| formula | space group | method | ΔE$_f$ [eV atom⁻¹] |
|---|---|---|---|
| TaAu$_6$Sb | P4/mmm, No. 123 | DFT-r2SCAN | 0.14 |
| Ga3Al4N3As4 | Imm2 | DFT-PBEsol | -0.35 |